Relaxed structures from a DFT study of Ni on Si's site at the Si core of the Frank partial of vacancy type in SiC (P63mc)

They can include metastable forms and reference structures, such as a clean host or a free molecule. Learned potentials proposed many of the starting structures, and made any amorphous part.

The defect in the dipole's cell (C360NiSi359, charge -2), relaxed in r2SCAN:
720
Lattice="15.9459 -19.0004 0.0069 16.0182 19.0004 0.1043 0 0 12.3107" pbc="T T T"
C 21.25 -8.999 0.05
Si 19.469 -8.44 0.047
C 14.193 -6.484 0.048
C 19.474 -6.554 0.067
Si 15.978 -5.93 0.064
Si 21.23 -5.875 0.072
C 16.025 -4.059 0.097
C 21.237 -4.018 0.091
C 10.706 -3.704 0.064
Si 17.79 -3.44 0.101
Si 12.546 -3.334 0.098
Si 22.978 -3.349 0.08
C 17.865 -1.568 0.136
C 23.087 -1.498 0.093
Si 16.13 -0.936 0.148
Si 21.345 -0.936 0.145
C 8.988 2.864 0.118
C 19.516 3.413 0.132
Si 10.733 3.746 0.15
Si 21.286 3.958 0.118
Si 16.039 4.055 0.14
C 10.688 5.604 0.113
Si 7.114 5.745 0.065
C 21.29 5.831 0.091
C 16.013 5.928 0.115
Si 12.458 6.377 0.114
Si 17.776 6.567 0.105
C 7.126 7.652 0.064
C 12.467 8.254 0.095
C 17.769 8.459 0.086
Si 10.659 8.687 0.086
Si 15.993 9.078 0.088
C 10.662 10.566 0.067
C 12.688 -1.509 0.178
Si 10.978 -0.869 0.229
C 16.129 0.928 0.176
C 21.383 0.905 0.221
Si 19.602 1.543 0.177
Si 14.394 1.55 0.196
C 14.298 3.41 0.154
C 11.042 0.919 0.287
Si 9.221 1.024 0.395
Si 6.348 0.23 1.225
C 7.996 -3.316 1.407
Si 4.453 -2.306 1.422
C 4.492 -0.358 1.35
Si 0.783 0.316 1.44
C 25.341 0.393 1.432
C 16.78 -16.756 1.476
C 18.616 -14.202 1.522
C 13.237 -14.029 1.506
Si 15.029 -13.49 1.516
Si 20.401 -13.521 1.548
C 15.043 -11.565 1.545
C 9.727 -11.08 1.526
Si 13.287 -10.816 1.539
C 7.943 -8.383 1.502
Si 11.513 -8.143 1.539
C 6.164 -5.674 1.478
Si 7.968 -5.223 1.462
C 2.629 -2.904 1.452
Si 24.225 -1.106 1.544
Si 27.253 0.473 1.485
C 6.347 2.285 1.48
Si 2.655 2.873 1.472
C 20.4 -11.59 1.574
Si 18.604 -11 1.562
C 18.595 -9.099 1.58
C 13.266 -8.921 1.557
C 23.924 -8.749 1.601
Si 16.827 -8.458 1.576
Si 22.116 -8.31 1.596
C 16.84 -6.568 1.6
C 22.114 -6.446 1.609
C 11.517 -6.259 1.556
Si 18.606 -5.94 1.609
Si 13.337 -5.83 1.589
Si 23.867 -5.722 1.607
C 18.639 -4.068 1.635
C 13.394 -3.98 1.633
C 23.841 -3.915 1.611
Si 15.179 -3.417 1.641
Si 20.39 -3.41 1.636
Si 9.814 -3.009 1.607
Si 25.489 -2.976 1.596
C 29.123 -2.967 1.598
C 30.913 -0.314 1.567
C 27.383 2.531 1.574
Si 29.189 3.019 1.58
Si 8.035 3.307 1.631
Si 23.919 3.77 1.566
C 8.028 5.217 1.617
C 23.943 5.636 1.591
C 18.647 5.925 1.644
Si 25.759 6.021 1.612
Si 9.776 6.098 1.644
Si 15.127 6.536 1.65
Si 20.427 6.494 1.628
C 9.797 7.981 1.627
Si 7.981 8.374 1.605
C 15.123 8.421 1.63
C 20.421 8.382 1.615
Si 23.995 8.725 1.61
Si 13.328 8.946 1.63
Si 18.659 9.072 1.62
C 13.318 10.842 1.611
C 18.643 10.971 1.606
Si 11.508 11.31 1.602
Si 22.202 11.415 1.602
Si 16.858 11.632 1.606
C 11.492 13.224 1.59
C 16.843 13.551 1.591
Si 13.223 14.09 1.597
Si 18.636 14.173 1.581
Si 14.971 16.75 1.574
C 15.272 -1.553 1.685
C 20.471 -1.549 1.675
Si 13.547 -0.914 1.714
Si 18.727 -0.941 1.678
C 13.568 0.927 1.744
C 18.726 0.925 1.707
Si 16.98 1.56 1.703
C 11.68 3.322 1.7
C 22.118 3.345 1.67
C 16.906 3.436 1.679
Si 13.412 3.99 1.687
Si 18.658 4.047 1.668
C 13.372 5.841 1.656
C 9.948 -1.178 1.797
Si 11.828 1.507 1.8
Si 22.229 1.497 1.847
C 8.762 -0.068 2.043
C 7.281 -0.558 2.609
Si 7.177 -2.509 2.901
Si 3.561 0.303 2.925
Si 24.513 1.259 2.853
C 14.048 -16.693 3.018
Si 15.869 -16.104 3.022
Si 12.383 -13.298 3.048
Si 8.846 -7.847 3.04
C 8.831 -5.946 3.019
Si 5.311 -4.948 3.01
C 5.345 -3.004 2.971
C 1.724 -0.327 2.968
C 3.585 2.236 3.004
Si 5.399 2.906 3.028
C 15.914 -14.172 3.053
Si 17.708 -13.56 3.065
C 17.716 -11.638 3.095
C 12.384 -11.376 3.072
Si 15.94 -10.971 3.089
Si 21.262 -10.888 3.122
Si 10.636 -10.563 3.064
C 15.934 -9.072 3.109
C 21.25 -9.002 3.129
C 10.601 -8.669 3.073
Si 14.176 -8.363 3.102
Si 19.471 -8.438 3.125
Si 24.8 -8.043 3.144
C 19.477 -6.55 3.145
C 14.193 -6.484 3.126
C 24.801 -6.179 3.145
Si 15.979 -5.929 3.142
Si 21.234 -5.87 3.149
Si 10.659 -5.569 3.094
Si 26.522 -5.257 3.14
C 10.706 -3.704 3.142
Si 22.992 -3.322 3.14
C 26.49 -3.332 3.137
Si 28.173 -2.327 3.121
C 23.152 -1.429 3.12
C 28.095 -0.27 3.105
Si 29.967 0.346 3.102
C 24.719 3.084 3.103
Si 26.564 3.317 3.116
C 5.382 4.87 3.08
C 26.604 5.255 3.144
Si 7.115 5.745 3.143
Si 23.084 6.318 3.134
C 7.126 7.652 3.142
C 23.077 8.2 3.145
C 10.665 10.562 3.145
C 21.304 10.844 3.142
C 15.976 10.976 3.149
Si 14.175 11.553 3.149
Si 19.538 11.584 3.142
C 14.151 13.483 3.138
C 19.529 13.504 3.124
Si 15.928 14.186 3.129
C 15.909 16.11 3.114
Si 17.725 16.749 3.096
C 16.025 -4.059 3.175
C 21.247 -4.005 3.166
Si 17.79 -3.439 3.178
Si 12.545 -3.334 3.175
C 17.863 -1.566 3.211
Si 16.129 -0.935 3.223
Si 21.36 -0.918 3.212
C 16.131 0.93 3.243
C 8.988 2.865 3.195
C 14.297 3.41 3.229
C 19.501 3.417 3.213
Si 10.733 3.746 3.227
Si 21.266 3.978 3.199
Si 16.038 4.055 3.214
C 10.689 5.604 3.19
C 21.281 5.844 3.171
C 16.013 5.928 3.19
Si 12.459 6.376 3.192
Si 17.775 6.567 3.18
C 12.469 8.252 3.172
C 17.77 8.459 3.162
Si 10.661 8.684 3.164
Si 21.324 8.951 3.151
Si 15.993 9.077 3.165
C 12.687 -1.508 3.254
Si 10.977 -0.869 3.306
C 21.283 0.911 3.333
Si 19.554 1.546 3.267
Si 14.394 1.551 3.268
C 11.041 0.92 3.364
Si 9.221 1.025 3.473
Si 6.35 0.23 4.303
C 4.494 -0.358 4.428
Si 7.968 -5.223 4.54
C 7.997 -3.316 4.484
C 2.63 -2.904 4.53
Si 4.454 -2.306 4.5
Si 0.785 0.319 4.52
C 25.264 0.457 4.481
C 16.783 -16.755 4.557
C 18.616 -14.202 4.601
C 13.232 -14.036 4.586
Si 15.027 -13.492 4.596
Si 20.402 -13.521 4.627
C 15.04 -11.568 4.622
C 9.729 -11.094 4.598
Si 18.604 -11 4.64
Si 13.283 -10.822 4.616
C 13.264 -8.925 4.632
C 7.944 -8.384 4.578
Si 11.513 -8.141 4.616
C 11.518 -6.258 4.633
C 6.164 -5.674 4.555
Si 24.223 -1.1 4.632
C 30.9 -0.309 4.645
Si 27.196 0.522 4.607
C 6.348 2.286 4.558
Si 2.658 2.874 4.552
C 20.4 -11.591 4.652
C 18.595 -9.099 4.658
C 23.923 -8.753 4.68
Si 16.827 -8.458 4.654
Si 22.117 -8.31 4.673
C 16.84 -6.568 4.678
C 22.115 -6.444 4.685
Si 18.607 -5.939 4.686
Si 13.337 -5.829 4.666
Si 23.866 -5.714 4.681
C 18.64 -4.066 4.711
C 13.393 -3.979 4.71
C 23.84 -3.897 4.68
Si 15.177 -3.416 4.718
Si 20.393 -3.408 4.71
Si 9.814 -3.009 4.684
Si 25.494 -2.972 4.678
C 29.111 -2.939 4.67
C 20.48 -1.549 4.741
C 27.369 2.52 4.658
Si 29.187 3.018 4.666
Si 8.035 3.307 4.708
C 22.096 3.355 4.747
Si 23.89 3.786 4.652
Si 18.644 4.053 4.745
C 8.028 5.217 4.695
C 23.935 5.642 4.667
C 13.373 5.84 4.734
C 18.642 5.93 4.721
Si 25.758 6 4.683
Si 9.777 6.098 4.722
Si 15.128 6.536 4.727
Si 20.418 6.507 4.705
C 9.798 7.981 4.706
Si 7.981 8.372 4.684
C 15.124 8.42 4.708
C 20.417 8.39 4.692
Si 23.994 8.723 4.685
Si 13.33 8.943 4.708
Si 18.656 9.075 4.697
C 13.319 10.839 4.69
C 18.641 10.973 4.684
Si 11.511 11.304 4.684
Si 22.201 11.414 4.679
Si 16.858 11.632 4.684
C 11.496 13.216 4.675
C 16.843 13.551 4.669
Si 13.22 14.093 4.672
Si 18.637 14.172 4.659
Si 14.971 16.754 4.652
C 15.269 -1.552 4.76
Si 13.545 -0.913 4.79
Si 18.726 -0.939 4.75
C 13.568 0.928 4.819
C 18.688 0.925 4.791
Si 16.957 1.561 4.784
C 11.68 3.322 4.777
C 16.895 3.438 4.756
Si 13.412 3.99 4.765
C 9.949 -1.177 4.875
Si 11.828 1.508 4.876
Si 22.173 1.505 4.92
C 8.764 -0.067 5.121
C 7.282 -0.558 5.687
C 5.346 -3.004 6.049
Si 7.178 -2.509 5.978
C 1.724 -0.327 6.044
Si 3.561 0.303 6.002
Si 24.481 1.263 5.976
C 14.039 -16.694 6.099
Si 15.865 -16.105 6.103
C 15.911 -14.174 6.131
Si 17.707 -13.56 6.144
Si 12.378 -13.301 6.13
Si 10.635 -10.563 6.137
C 10.6 -8.669 6.147
Si 8.846 -7.848 6.118
C 8.831 -5.946 6.096
Si 5.311 -4.948 6.087
C 3.586 2.236 6.082
Si 5.399 2.906 6.106
C 17.715 -11.639 6.172
C 12.381 -11.379 6.151
Si 15.938 -10.972 6.166
Si 21.262 -10.888 6.199
C 15.933 -9.073 6.185
C 21.25 -9.001 6.206
Si 14.175 -8.364 6.178
Si 19.471 -8.438 6.202
Si 24.799 -8.043 6.22
C 19.477 -6.551 6.222
C 14.192 -6.485 6.202
C 24.8 -6.178 6.217
Si 15.978 -5.93 6.219
Si 21.234 -5.871 6.226
Si 10.659 -5.569 6.171
Si 26.52 -5.257 6.221
C 21.246 -4.007 6.242
C 10.707 -3.704 6.22
Si 22.988 -3.321 6.217
C 26.485 -3.334 6.218
Si 28.158 -2.32 6.208
C 23.141 -1.426 6.195
C 28.038 -0.274 6.18
Si 29.95 0.346 6.19
C 24.698 3.09 6.181
Si 26.548 3.314 6.206
C 5.382 4.87 6.158
C 26.597 5.251 6.22
Si 7.115 5.745 6.221
C 21.272 5.857 6.244
Si 23.075 6.332 6.21
C 7.126 7.652 6.221
C 23.074 8.209 6.22
C 17.77 8.461 6.241
Si 10.661 8.684 6.243
Si 21.321 8.954 6.229
Si 15.993 9.078 6.244
C 10.665 10.564 6.226
C 21.303 10.846 6.22
C 15.974 10.978 6.227
Si 14.173 11.556 6.226
Si 19.537 11.585 6.219
C 14.148 13.49 6.213
C 19.529 13.505 6.201
Si 15.927 14.189 6.206
C 15.907 16.112 6.189
Si 17.725 16.75 6.172
C 16.023 -4.059 6.251
Si 17.787 -3.44 6.253
Si 12.546 -3.333 6.253
C 17.856 -1.567 6.281
C 12.689 -1.508 6.332
Si 16.124 -0.934 6.298
Si 21.346 -0.919 6.284
C 16.118 0.931 6.326
Si 19.522 1.55 6.338
Si 14.387 1.552 6.348
C 8.988 2.865 6.273
C 14.294 3.411 6.309
C 19.486 3.422 6.287
Si 10.734 3.746 6.305
Si 21.243 3.997 6.271
Si 16.035 4.057 6.295
C 10.689 5.604 6.269
C 16.012 5.929 6.27
Si 12.459 6.376 6.27
Si 17.775 6.569 6.26
C 12.469 8.252 6.251
Si 10.978 -0.868 6.384
C 11.043 0.92 6.442
C 21.242 0.911 6.398
Si 9.222 1.025 6.551
Si 6.349 0.23 7.381
C 4.493 -0.358 7.506
C 16.781 -16.755 7.634
C 6.164 -5.674 7.633
Si 7.968 -5.223 7.618
C 7.997 -3.316 7.562
C 2.629 -2.904 7.607
Si 4.453 -2.306 7.578
Si 0.778 0.317 7.594
C 25.243 0.446 7.613
C 6.348 2.285 7.636
Si 2.655 2.873 7.63
C 18.616 -14.202 7.678
C 13.228 -14.033 7.665
Si 15.024 -13.492 7.676
Si 20.401 -13.521 7.704
C 15.04 -11.568 7.7
C 20.4 -11.59 7.73
C 9.726 -11.079 7.669
Si 18.604 -11 7.717
Si 13.282 -10.821 7.694
C 18.595 -9.1 7.734
C 13.264 -8.924 7.709
Si 16.826 -8.459 7.73
C 7.942 -8.383 7.657
Si 11.512 -8.143 7.693
C 11.517 -6.259 7.71
Si 13.336 -5.829 7.743
C 23.84 -3.91 7.749
C 29.11 -2.938 7.744
Si 24.196 -1.111 7.725
C 30.903 -0.308 7.719
C 27.36 2.525 7.735
Si 23.87 3.818 7.72
C 23.927 5.664 7.737
C 16.843 13.552 7.746
Si 13.217 14.104 7.75
Si 18.637 14.173 7.737
Si 14.967 16.76 7.727
C 23.924 -8.749 7.759
Si 22.117 -8.31 7.75
C 16.838 -6.569 7.754
C 22.114 -6.445 7.762
Si 18.604 -5.942 7.764
Si 23.867 -5.719 7.754
C 18.633 -4.07 7.787
C 13.394 -3.979 7.787
Si 15.178 -3.417 7.796
Si 20.383 -3.415 7.783
Si 9.814 -3.009 7.762
Si 25.486 -2.968 7.76
C 15.272 -1.552 7.84
C 20.451 -1.557 7.8
Si 18.709 -0.939 7.821
Si 27.199 0.522 7.778
Si 29.176 3.018 7.751
Si 8.035 3.307 7.786
C 16.895 3.439 7.837
C 22.075 3.382 7.805
Si 13.412 3.991 7.845
Si 18.646 4.054 7.828
C 8.028 5.217 7.773
C 13.373 5.841 7.813
C 18.643 5.93 7.803
Si 25.751 6.021 7.757
Si 9.777 6.098 7.8
Si 15.128 6.537 7.807
Si 20.421 6.503 7.79
C 9.797 7.981 7.783
Si 7.982 8.374 7.762
C 15.123 8.422 7.787
C 20.419 8.388 7.774
Si 23.993 8.725 7.763
Si 13.328 8.946 7.786
Si 18.657 9.074 7.777
C 13.317 10.844 7.767
C 18.642 10.973 7.762
Si 11.508 11.312 7.766
Si 22.201 11.415 7.757
Si 16.857 11.633 7.762
C 11.491 13.229 7.759
Si 13.547 -0.913 7.87
C 13.568 0.928 7.902
C 18.673 0.926 7.869
Si 22.125 1.531 7.941
Si 16.948 1.562 7.864
C 11.68 3.322 7.856
C 9.949 -1.177 7.953
Si 11.828 1.508 7.956
C 8.764 -0.067 8.199
C 7.282 -0.559 8.765
Si 24.325 1.344 8.962
C 5.345 -3.003 9.126
Si 7.177 -2.509 9.056
C 1.72 -0.327 9.121
Si 3.557 0.303 9.079
C 14.037 -16.693 9.172
Si 15.855 -16.106 9.179
C 15.911 -14.172 9.208
Si 17.705 -13.561 9.22
Si 12.373 -13.293 9.208
C 17.716 -11.638 9.249
C 12.383 -11.37 9.229
Si 15.94 -10.97 9.243
Si 10.635 -10.564 9.216
C 10.599 -8.668 9.226
Si 8.846 -7.847 9.196
C 8.831 -5.946 9.174
Si 10.659 -5.569 9.249
Si 5.311 -4.947 9.165
C 23.062 -1.497 9.228
C 28.112 -0.29 9.242
C 3.584 2.236 9.159
Si 5.398 2.906 9.184
C 24.693 3.127 9.223
C 5.381 4.87 9.236
Si 17.722 16.75 9.249
Si 21.262 -10.887 9.278
C 15.933 -9.072 9.262
C 21.25 -8.998 9.285
Si 14.176 -8.363 9.254
Si 19.469 -8.44 9.28
Si 24.798 -8.033 9.301
C 19.473 -6.555 9.3
C 14.192 -6.484 9.279
C 24.799 -6.164 9.298
Si 15.978 -5.93 9.296
Si 21.228 -5.876 9.303
Si 26.516 -5.229 9.307
C 16.024 -4.059 9.33
C 21.232 -4.02 9.317
C 10.707 -3.704 9.297
Si 17.789 -3.44 9.333
Si 12.546 -3.334 9.331
Si 22.969 -3.348 9.278
C 26.48 -3.291 9.305
Si 28.172 -2.264 9.289
Si 21.309 -0.933 9.334
Si 29.913 0.341 9.269
Si 26.538 3.354 9.265
C 26.586 5.292 9.28
C 10.689 5.604 9.347
Si 7.115 5.745 9.299
C 21.281 5.845 9.334
C 16.013 5.929 9.349
Si 23.083 6.321 9.3
Si 12.458 6.377 9.348
Si 17.776 6.568 9.341
C 7.126 7.652 9.298
C 23.078 8.203 9.304
C 12.467 8.254 9.328
C 17.769 8.46 9.32
Si 10.659 8.687 9.32
Si 21.324 8.952 9.31
Si 15.992 9.079 9.322
C 10.662 10.566 9.303
C 21.304 10.845 9.299
C 15.974 10.979 9.304
Si 14.174 11.559 9.302
Si 19.538 11.585 9.297
C 14.148 13.492 9.288
C 19.529 13.505 9.279
Si 15.926 14.19 9.282
C 15.906 16.112 9.265
C 17.863 -1.567 9.366
C 12.689 -1.508 9.411
Si 16.128 -0.935 9.381
C 16.125 0.931 9.412
C 21.233 0.902 9.444
Si 19.523 1.546 9.409
Si 14.391 1.551 9.431
C 8.988 2.865 9.351
C 14.296 3.41 9.388
C 19.497 3.419 9.37
Si 10.733 3.746 9.383
Si 21.264 3.98 9.359
Si 16.037 4.056 9.376
Si 10.978 -0.869 9.462
C 11.043 0.92 9.521
Si 9.221 1.024 9.629
Si 6.348 0.23 10.458
C 7.997 -3.316 10.64
C 4.491 -0.358 10.583
C 16.779 -16.757 10.709
C 13.237 -14.016 10.743
C 7.943 -8.382 10.735
C 6.164 -5.674 10.711
Si 7.968 -5.223 10.696
C 2.629 -2.904 10.685
Si 4.452 -2.306 10.655
Si 0.773 0.316 10.671
C 23.982 0.752 10.719
C 6.347 2.285 10.713
Si 2.653 2.873 10.707
C 18.615 -14.202 10.755
Si 15.026 -13.486 10.751
Si 20.401 -13.521 10.781
C 15.045 -11.562 10.777
C 20.399 -11.591 10.807
C 9.727 -11.082 10.753
Si 18.603 -11.001 10.795
Si 13.287 -10.815 10.77
C 18.594 -9.101 10.813
C 13.265 -8.92 10.786
C 23.924 -8.748 10.835
Si 16.826 -8.458 10.808
Si 22.12 -8.302 10.828
Si 11.512 -8.143 10.771
C 16.838 -6.568 10.832
C 22.12 -6.432 10.84
C 11.517 -6.259 10.788
Si 18.605 -5.941 10.842
Si 13.336 -5.83 10.821
Si 23.875 -5.686 10.835
C 23.849 -3.856 10.832
Si 9.814 -3.009 10.84
Si 25.487 -2.851 10.833
C 29.116 -2.943 10.821
Si 23.956 -1.068 10.802
C 30.903 -0.315 10.791
C 27.328 2.707 10.783
Si 29.154 3.018 10.808
Si 23.92 3.767 10.823
C 23.939 5.633 10.832
Si 25.758 6.017 10.838
Si 7.981 8.375 10.839
Si 23.995 8.725 10.843
C 13.317 10.843 10.844
C 18.642 10.972 10.84
Si 11.509 11.313 10.838
Si 22.202 11.415 10.835
Si 16.858 11.633 10.839
C 11.494 13.225 10.828
C 16.842 13.552 10.823
Si 13.219 14.106 10.824
Si 18.636 14.173 10.814
Si 14.966 16.755 10.803
C 18.637 -4.069 10.867
C 13.394 -3.98 10.865
Si 15.179 -3.418 10.875
Si 20.39 -3.415 10.867
C 15.273 -1.553 10.919
C 20.474 -1.552 10.898
Si 13.548 -0.914 10.948
Si 18.725 -0.942 10.91
Si 22.203 1.446 10.946
Si 8.035 3.307 10.864
C 11.68 3.322 10.934
C 22.132 3.309 10.886
C 16.903 3.437 10.917
Si 13.412 3.991 10.922
Si 18.654 4.049 10.907
C 8.028 5.217 10.85
C 13.372 5.841 10.891
C 18.646 5.926 10.882
Si 9.776 6.099 10.877
Si 15.127 6.537 10.884
Si 20.425 6.499 10.87
C 9.796 7.981 10.861
C 15.122 8.422 10.864
C 20.42 8.385 10.852
Si 13.328 8.947 10.863
Si 18.658 9.074 10.855
C 9.948 -1.178 11.03
Ni 27.234 0.709 10.954
C 13.568 0.927 10.98
C 18.707 0.923 10.959
Si 11.828 1.507 11.034
Si 16.969 1.56 10.95
C 8.763 -0.068 11.276
C 7.281 -0.559 11.842
Si 25.219 1.252 12.041
Si 7.177 -2.509 12.133
C 14.029 -16.704 12.243
Si 5.31 -4.947 12.243
C 5.345 -3.003 12.204
C 1.721 -0.327 12.198
Si 3.558 0.303 12.157
C 3.584 2.236 12.236
Si 15.852 -16.111 12.25
C 15.911 -14.174 12.284
Si 17.705 -13.562 12.298
Si 12.391 -13.277 12.283
C 17.716 -11.639 12.327
C 12.391 -11.36 12.307
Si 15.94 -10.969 12.321
Si 10.637 -10.564 12.297
C 15.933 -9.071 12.341
C 10.6 -8.668 12.305
Si 14.176 -8.363 12.333
Si 8.846 -7.847 12.274
C 8.831 -5.946 12.252
Si 10.659 -5.569 12.327
Si 29.932 0.313 12.327
Si 5.398 2.906 12.261
C 24.756 3.07 12.346
Si 26.587 3.407 12.347
C 5.381 4.87 12.313
C 15.908 16.111 12.344
Si 17.723 16.75 12.327
Si 21.262 -10.887 12.353
Si 24.798 -8.035 12.373
C 24.798 -6.166 12.372
Si 26.515 -5.235 12.366
C 26.48 -3.307 12.359
Si 28.181 -2.309 12.37
C 28.139 -0.402 12.403
C 26.609 5.318 12.393
Si 23.089 6.318 12.374
C 23.079 8.201 12.381
Si 21.326 8.951 12.386
C 21.304 10.844 12.376
C 15.975 10.978 12.382
Si 14.174 11.558 12.379
Si 19.539 11.584 12.375
C 14.149 13.49 12.366
C 19.528 13.504 12.357
Si 15.927 14.189 12.36
